bare C54 TiSi₂(001) surface, tetrakis(dimethylamido)molybdenum adsorbed, 1.57 nm² cell by r2SCAN+rVV10 (remark: the slab has a lower form) => shortest distance from the molecule's Mo to the surface's Si 2.52 Å, shortest distance from the molecule's N to the surface's Ti 2.12 Å, shortest distance from the molecule's C to the surface's Ti 2.65 Å, elongation of the molecule's most stretched Mo-N bond on adsorption 18 %, net Bader charge of the adsorbed molecule -0.88 e
a-InGaZnO₄ (cooling rate 3 K/ps), O atom (bonded to 1 In, 1 Ga and 1 Zn; to 2 In, 1 Ga and 1 Zn without the defect; 3.13 Å from the defect) at an O vacancy (charge +2; the missing O was bonded to 1 Ga and 2 Zn; nearest metals Ga at 2.0 Å, Zn at 2.1 Å, Zn at 2.7 Å, Ga at 3.1 Å and Ga at 3.1 Å) by LAK on r2SCAN geometries (remark: such values missed their lab check; a learned potential made the glass; the structure isn't a minimum in HSE06; includes a lasting rearrangement of the glass) => quadrupole coupling C_Q of ¹⁷O -3.77 MHz
diamond-cubic Ge (space group Fd-3m), Sn on Ge's site next to a vacancy of Ge, net spin 1 μB at charge -1 and 0 μB at charge -2 by HISS (remark: it has rearranged away from the named sites; depends on the cell's size; such values missed their lab check) => relaxation energy (charge -1, from the geometry of charge -2) 0.03 eV, Huang Rhys factor (charge -1, from the geometry of charge -2) 1.7, effective phonon energy (charge -1, along the -1/-2 configuration coordinate) 17 meV, relaxation energy (charge -2, from the geometry of charge -1) 0.03 eV, Huang Rhys factor (charge -2, from the geometry of charge -1) 1.7, effective phonon energy (charge -2, along the -1/-2 configuration coordinate) 18 meV
otherwise Cl-covered Si(001)-2×1, reaction PCl3(g) → PCl2* + Cl* (dissociative adsorption) at the two atoms of one dimer (bare Si and bare Si), 2.36 nm² cell by HSE06-D3(BJ)//r2SCAN+rVV10 (remark: not checked against measurements) => adsorption energy before reaction (negative if bound) -1.10 eV, reaction energy (from the separated reactants to the product) -2.97 eV
hexagonal La₂O₃ (space group #164), zinc atom occupying a lanthanum lattice site (Zn_La), net spin 1 μB at charge -2 and 0 μB at charge -3 by DD-r2SCAN + one-dimensional multiphonon theory with HSE06 coupling (remark: one charge is never the lowest (negative U); other routes probably dominate; such values missed their lab check badly, and real capture can be far faster) => direct multiphonon capture cross-section at 300 K (electron capture at charge -2) 3.9e-20 cm²
polar orthorhombic (Pca21) HfO2 with Sn on 3.12% of the cation sites and uncompensated vacancies on 3.12% of the O sites, stress-free, one quasi-random Hf31SnO62 cell, single domain, axis 1 the long one and 3 along the polarization as counted from fluorite by DFT-r2SCAN (remark: not checked against measurements) => elastic constant C11 361 GPa, elastic constant C22 386 GPa, elastic constant C33 392 GPa, elastic constant C23 124 GPa, elastic constant C13 104 GPa, elastic constant C12 133 GPa
amorphous 1:4:1 indium-gallium-zinc oxide, Ga atom (neighbours O at 1.90, 1.92, 1.94 and 2.07 Å; nearest metal Ga at 2.84 Å; 1.86 Å from the defect) with the most spin in its sphere at an O vacancy (charge +1; the missing O was bonded to 3 In and 1 Ga; nearest metals Ga at 1.9 Å, In at 2.3 Å, In at 2.6 Å, In at 2.6 Å and Ga at 3.2 Å) by DFT-r2SCAN (remark: a learned potential made the glass; this form is never the stable one in HSE06) => net s spin on the atom (in its PAW sphere) 0.071 electrons, net p spin on the atom (in its PAW sphere) 0.059 electrons, net d spin on the atom (in its PAW sphere) 0.008 electrons
H-covered Si(001)-2×1 with rebonded SB steps, reaction H* + H* → H2(g) (recombinative desorption) at two neighbouring rebonded atoms at a step's foot (Ge-H and Ge-H), 4.73 nm² cell by transition-state theory on rev-vdW-DF2//r2SCAN+rVV10 (remark: r2SCAN+rVV10 missed its lab check on barriers) => log10 of the rate constant of crossing the barrier in s⁻¹ (400 °C) 4.6, log10 of the rate constant of crossing the barrier in s⁻¹ (600 °C) 6.9, log10 of the rate constant of crossing the barrier in s⁻¹ (800 °C) 8.3, log10 of the rate constant of crossing the barrier in s⁻¹ (1000 °C) 9.3
CsCl-type RhAl(110) / O (8 atoms/nm²) / CsCl-type RhAl(110) stack, listed from the bottom up, close-packed rows parallel by LAK + Landauer transport (remark: the same calculation in r2SCAN missed its lab check on sharp joins of pure metals; an idealized interface; a lower structure may exist) => specific resistance 4.83 fΩ m², mean electron reflection probability 66.1 %, Landauer conductance per area 0.1367 ×10¹⁵ S/m²
lanthanum iodide LaI₂ (space group #139) by DFT-r2SCAN (remark: without dispersion, so weakly bound layers or chains may lie too far apart) => lattice constant a 3.959 Å, lattice constant c 14.639 Å; vs lab value: a = 3.922, c = 13.97 Å (MoSi2 type)
single Ru atom on Se-deficient freestanding monolayer 1T-PtSe₂, one Se atom removed from the top surface by RPBE on r2SCAN+rVV10 geometries (remark: the same calculation in r2SCAN+rVV10 missed its lab check) => binding energy (at its deepest site, against the free atom, positive if bound) 3.98 eV, energy relative to an adatom on the pristine sheet (at its deepest site) -1.39 eV
amorphous In-Ga-Zn oxide (In:Ga:Zn = 1:2:1), O atom (bonded to 3 Ga; 3.81 Å from the defect) at an O vacancy holding two H (charge 0; as two H on metals; the missing O was bonded to 1 In, 2 Ga and 1 Zn; nearest metals Zn at 1.9 Å, Ga at 2.0 Å, In at 2.2 Å, Ga at 3.0 Å and Ga at 3.2 Å) by LAK on r2SCAN geometries (remark: such values missed their lab check; a learned potential made the glass; includes a lasting rearrangement of the glass) => quadrupole coupling C_Q of ¹⁷O 4.83 MHz
a stack of α-In2Se3-type Ga2Se3 (fourfold side down), α-In2Se3-type Ga2Se3 (fourfold side down) and α-In2Se3-type Ga2Se3 (fourfold side up) (bottom to top) in AbBcA BaAcB AcBbA stacking, sites lettered from the bottom, anions in capitals by DFT (LDA) (remark: not checked against measurements; rough, as the gap is nearly or fully closed; the LDA lacks long-range dispersion) => interlayer binding energy (per interface) 10.68 meV/Å²
amorphous In-Ga mixed oxide with a molar In-to-Ga ratio of 1:5, Ga atom (bonded to 5 O; 3.91 Å from the defect) at an O vacancy holding one H (charge +1; as H on metal; the missing O was bonded to 3 Ga; nearest metals Ga at 1.8 Å, Ga at 1.8 Å, Ga at 2.2 Å, Ga at 3.5 Å and Ga at 3.9 Å) by DFT-r2SCAN (remark: not checked against measurements; a learned potential made the glass; without the cell's charged background, about 0.2 eV higher per unit of positive charge; with the core hole its sign may differ) => initial-state Ga 1s binding-energy shift (relative to its element's mean in the defect-free film) -0.03 eV, initial-state Ga 1s binding-energy shift (relative to the same atom without the defect) 0.11 eV
second intermediate in the aqueous cleavage of the Si-O bond of SiF3-OSi(OH)3 (a cluster model of SiO2) by water (helped by HF), 3 further explicit waters, etchant at 1 mol/L, associative path; at this point: adduct by ωB97M-V/SMD//B3LYP-D4 => Si-O Wiberg bond order (bond to the leaving group) 0.65, intrinsic atomic orbital charge on the central Si 2.01 e, intrinsic atomic orbital charge on the leaving O -1.02 e
gaseous MoCl4I⁺, singlet, cation of: tetrachloroiodomolybdenum by ωB97X-D3(BJ) (remark: a ground state's spin is unsure) => Hirshfeld charge on the Mo atom 0.70 e, Hirshfeld charge on each Cl atom 0.00 e, Hirshfeld charge on the I atom 0.31 e
isolated neutral Cu–Pd atom pair, lowest electronic state found, relative to the separate atoms by scalar-relativistic ωB97M-V (remark: not checked against measurements) => interaction energy (0.3 Å apart) 8416.1 eV, interaction energy (0.35 Å apart) 5652.9 eV, interaction energy (0.4 Å apart) 3918.5 eV, interaction energy (0.45 Å apart) 2816.9 eV, interaction energy (0.5 Å apart) 2053.2 eV, interaction energy (0.6 Å apart) 1068.2 eV
OH-terminated α-cristobalite SiO₂(101) bearing 4.9 single Si–OH groups per square nanometer, N atom (in C6H19AlN3; bonded to 2 C and Al; accepting an H bond from O) of reacted Al(NMe2)3 (turned into C6H19AlN3 (with H from the slab, on O)), coverage 0.61 per nm² by HSE06 ΔSCF on r2SCAN+rVV10 geometries (remark: its lab check passed, but had no case like this; other products may be lower) => core-level N 1s binding energy (from the vacuum level of the adsorbate-free surface, calibrated to one measured line) 403.92 eV
the reaction CH3C(CH3)NH* → CH3C(CH3)N* + H* on Si-terminated TaSi2(10-12) by RPBE//rev-vdW-DF2 (remark: the surface itself rearranges) => activation barrier from the adsorbed reactant 1.12 eV, energy of the transition state relative to the gas-phase reactant 0.53 eV
Pca2₁ HfO₂ with 6.25% Ce on the cation sites, (001) film at 0% biaxial strain, one quasi-random Hf30Ce2O64 cell, single domain, axis 1 the long one and 3 along the polarization as counted from fluorite by r2SCAN+rVV10 (remark: not checked against measurements) => elastic constant C44 95 GPa, elastic constant C55 93 GPa, elastic constant C66 133 GPa
gaseous ZrCp(OH)3, name: (cyclopentadienyl)trihydroxozirconium by binary-encounter-Bethe (BEB) theory on Hartree-Fock orbitals with an ωB97M-V threshold (remark: not checked against measurements; Hartree-Fock's electronic state may differ from DFT's) => peak total electron-impact ionization cross section 19.5 Å², electron energy at the peak of the ionization cross section 82 eV
ZrB2 (space group P6/mmm), H migration by the interstitial mechanism, no tunneling, direction unspecified by r2SCAN + harmonic transition-state theory (remark: not checked against measurements) => ratio of deuterium's diffusivity to hydrogen's (100 °C) 0.67, ratio of deuterium's diffusivity to hydrogen's (400 °C) 0.72, ratio of deuterium's diffusivity to hydrogen's (800 °C) 0.72
(101̄0)-cut slab of B4 (wurtzite, P63mc) AlN with 6 cationic layers and vacuum on both sides, at +2% biaxial strain, bare by one-shot HSE06 on r2SCAN+rVV10 orbitals and geometries (remark: not checked against measurements; the k-mesh can miss a band edge) => ionisation energy (mean of both faces) 6.46 eV, electron affinity (mean of both faces) 2.22 eV, calculated band gap (counting any surface states) 4.24 eV
Sc-doped rutile TiO₂ with 2 Sc replacing Ti and 1 O vacancy per 8 formula units, lowest arrangement found, (001) film at -2% biaxial strain, space group Imm2, the ideal rutile cell's axes a ≤ b, single domain at 0 K and fixed strain by r2SCAN+rVV10 with PBEsol's Born charges and ε∞ (remark: this method missed its lab check; undoped rutile TiO2 comes out much too soft) => permittivity between fields of ±1 MV/cm (normal to the film) 41.7, polarization induced by 1 MV/cm (normal to the film) 3.61 μC/cm², energy density stored at 1 MV/cm (normal to the film) 1.80 J/cm³